First-principles data

We ran r2SCAN on Cu2MgO4 in I41/amd and found that its net spin moment is 0.00 μB/atom.